CH3CH(CH3)NH2(ads) → CH3CH(CH3)NH(ads) + H(ads) on Al-terminated θ-phase CuAl2(001); optB88-vdW//rev-vdW-DF2 (remark: the same calculation in rev-vdW-DF2 missed its lab check); activation barrier from the adsorbed reactant: 0.86 eV; energy of the transition state relative to the gas-phase reactant: -0.36 eV
WO((CH3)3CN)* → WO* + (CH3)3CN* on the W(110) surface; optB88-vdW//rev-vdW-DF2 (remark: the same calculation in rev-vdW-DF2 missed its lab check; an earlier saddle may be higher); activation barrier from the adsorbed reactant: 0.98 eV
scission of surface-bound CCHCCHCC into surface-bound CCHCC and CHC on Ru(10-15); optB88-vdW//rev-vdW-DF2 (remark: the same calculation in rev-vdW-DF2 missed its lab check); activation barrier from the adsorbed reactant: 0.94 eV
reaction Ni(iPr-amd)* → Ni(CH3CH(CH3)NC(CH2)NCH(CH3)CH3)* + H* on Ni/Si-terminated NiSi(111), iPr-amd: N,N'-diisopropylacetamidinate; optB88-vdW//rev-vdW-DF2 (remark: the same calculation in rev-vdW-DF2 missed its lab check); activation barrier from the adsorbed reactant: 1.66 eV
the reaction H2* → 2 H* on Ni(111); RPBE//rev-vdW-DF2 (remark: it probably has a faster way to split); activation barrier from the adsorbed reactant: 0.09 eV; energy of the transition state relative to the gas-phase reactant: 0.09 eV
C–C bond cleavage in star-shaped C4* to give CCC* + C* on the Al-terminated RuAl(100) surface, star-C4: three bare carbon atoms around a fourth; optB88-vdW//rev-vdW-DF2 (remark: the same calculation in rev-vdW-DF2 missed its lab check); activation barrier from the adsorbed reactant: 0.36 eV
dissociation of adsorbed AlHI2 into adsorbed AlI2 and H on Cu(111); RPBE//rev-vdW-DF2; activation barrier from the adsorbed reactant: 0.01 eV; energy of the transition state relative to the gas-phase reactant: -0.91 eV
dissociation of adsorbed CHNH2 into adsorbed NH2 and CH on the Si-terminated (112) surface of tetragonal MoSi2; r²SCAN+rVV10//rev-vdW-DF2 (remark: the same calculation in rev-vdW-DF2 missed its lab check; the surface itself rearranges); activation barrier from the adsorbed reactant: 0.58 eV
reaction Ir(EtCp)(cod)* → Ir(cyclo[CCH2CH2CHCHCH2CH2CH])(EtCp)* + H* on Ir(211), cod: 1,5-cyclooctadiene; r²SCAN+rVV10//rev-vdW-DF2 (remark: the same calculation in rev-vdW-DF2 missed its lab check); activation barrier from the adsorbed reactant: 0.27 eV; energy of the transition state relative to the gas-phase reactant: -4.87 eV
elementary step SiHF3* → SiF3* + H* over the silicon-terminated (021) facet of C49-phase TiSi2 (axis convention a < c < b); r²SCAN+rVV10//rev-vdW-DF2 (remark: the same calculation in rev-vdW-DF2 missed its lab check; the saddle is mainly another motion than the bond's breaking); activation barrier from the adsorbed reactant: 0.19 eV; energy of the transition state relative to the gas-phase reactant: -0.03 eV
the reaction cyclo[CCCH2CHCHCHCHCH2]* → cyclo[CCCH2CHCHCHCHCH]* + H* on Al/Ir-terminated IrAl(110); optB88-vdW//rev-vdW-DF2 (remark: the same calculation in rev-vdW-DF2 missed its lab check); activation barrier from the adsorbed reactant: 1.68 eV
scission of surface-bound CCCH(O)O into surface-bound HCOO and C2 on Mo(321); rev-vdW-DF2 (remark: this method missed its lab check); activation barrier from the adsorbed reactant: 0.36 eV
formation of Al(CH3CH(CH2)CH3)3* and Br* from Al(CH3CH(CH2)CH3)3Br* on the Al3Ti(110) slab terminated by Al atoms; rev-vdW-DF2 (remark: this method missed its lab check); activation barrier from the adsorbed reactant: 0.49 eV
SiCl2CH2CHCH2_ad → SiClCH2CHCH2_ad + Cl_ad on PtSi (011) (Si-terminated, axes b < a < c); RPBE//rev-vdW-DF2; activation barrier from the adsorbed reactant: 0.05 eV
Me-amd* + SiI2* formation from SiI2N(C(CH3)(NCH3))(CH3)* on (110)-oriented, Ru/Si-terminated RuSi in its CsCl-type phase, Me-amd: N,N'-dimethylacetamidinate; optB88-vdW//rev-vdW-DF2 (remark: the same calculation in rev-vdW-DF2 missed its lab check; further bonds break past the saddle); activation barrier from the adsorbed reactant: 0.49 eV
Ta(NH2)I2(ads) → TaI2(ads) + NH2(ads) on ε-TaN(10-11) (N termination); rev-vdW-DF2 (remark: this method missed its lab check); activation barrier from the adsorbed reactant: 0.65 eV
SiH(a) → H(a) + Si(a) on the NbSi2(10-12) surface terminated by Si; optB88-vdW//rev-vdW-DF2 (remark: the same calculation in rev-vdW-DF2 missed its lab check); activation barrier from the adsorbed reactant: 0.79 eV
Cl transfer from Al(N(CH3)2)3Cl* to the Al/Rh-terminated RhAl(110) surface to give Al(N(CH3)2)3* and Cl*; optB88-vdW//rev-vdW-DF2 (remark: the same calculation in rev-vdW-DF2 missed its lab check); activation barrier from the adsorbed reactant: 1.03 eV
*SiH3N(CH3)2 → *SiH2N(CH3)2 + *H on TaSi2(10-12) (Si-terminated); r²SCAN+rVV10//rev-vdW-DF2 (remark: the same calculation in rev-vdW-DF2 missed its lab check); activation barrier from the adsorbed reactant: 0.10 eV; energy of the transition state relative to the gas-phase reactant: -1.73 eV
splitting of SiClCH3* into CH3* and SiCl* on the CoSi2(111) surface with silicon as the outermost layer; RPBE//rev-vdW-DF2; activation barrier from the adsorbed reactant: 1.41 eV
dissociation of adsorbed Rh(CH2CHCH2)(CO)2 into adsorbed Rh(CH2CHCH)(CO)2 and H on Rh(211); rev-vdW-DF2 (remark: this method missed its lab check); activation barrier from the adsorbed reactant: 0.38 eV; energy of the transition state relative to the gas-phase reactant: -3.91 eV
reaction Al(CH3CH(CH2)CH3)(EtCp)* → Al(EtCp)* + CH3CH(CH2)CH3* on Al/Co-terminated CoAl(110); optB88-vdW//rev-vdW-DF2 (remark: the same calculation in rev-vdW-DF2 missed its lab check; the program warned about an electronic state); activation barrier from the adsorbed reactant: 1.00 eV
the reaction TiH(NH2)Cl* → Ti(NH2)Cl* + H* on N/Ti-terminated TiN(100); RPBE//rev-vdW-DF2; activation barrier from the adsorbed reactant: 1.26 eV
step Al(N(CH3)2)* → Al* + N(CH3)2* on the (110) face of NiAl, Al/Ni-terminated; optB88-vdW//rev-vdW-DF2 (remark: the same calculation in rev-vdW-DF2 missed its lab check; the saddle has no imaginary mode on a rigid slab); activation barrier from the adsorbed reactant: 1.19 eV